LaCBr (C2/m): calculated and measured properties

Band gap
- calculated, r2SCAN+rVV10: 0.00 eV
- calculated, PBEsol: 0.00 eV
- calculated, r2SCAN: 0.00 eV
- measured: 0 eV (Gd2C2I2 type, a metal, no gap)